First-principles data

Compound  Space group  Theory  Remark  Energy of mixing from Pb3S2Se and Sn3S2Se in the I4/mmm structure [meV/atom]
SnPb5S4Se2  Cmmm  r²SCAN+rVV10  -  -0.699
Sn2PbS2Se  Cmcm  DFT (PBE)  doubtful: the cell and its end members may not have kept one structure  -0.415